r²SCAN gives Ag$_2$VO$_3$F (space group P2$_1$/c) an average Ag Bader charge of 0.76 e, an average V Bader charge of 2.29 e, an average O Bader charge of -1.02 e and an average F Bader charge of -0.76 e.